DFT results

With ωB97X-D3(BJ), we obtain for gaseous BF3⁺ (doublet, cation of: boron trifluoride) a min. B-F distance (centre to ligand) of 1.253 Å, a longest B–F distance from the central atom to a ligand of 1.366 Å, a minimum F-B-F angle of 92 deg and a max. bond angle F-B-F of 134 deg.
Calculations on gaseous BF3(OH2)⁺ (doublet, in loosely held pieces, cation of: aquatrifluoroboron) with ωB97X-D3(BJ) yield a B-F distance (min.) of 1.287 Å and a d(B–O) of 3.551 Å.
With ωB97X-D3(BJ), we obtain for gaseous BF3(thf) (name: trifluoro(tetrahydrofuran)boron) a min. B-F distance (centre to ligand) of 1.364 Å, a longest B–F distance from the central atom to a ligand of 1.376 Å, a d(B–O) of 1.645 Å, a minimum F-B-F angle of 114 deg, a max. bond angle F-B-F of 116 deg and a θ_min(F–B–O) of 103 deg.
With ωB97X-D3(BJ), we obtain for gaseous BF3(NH3)⁺ (doublet, in loosely held pieces, cation of: amminetrifluoroboron) a B-F distance (min.) of 1.299 Å and a d(B–N) of 4.097 Å.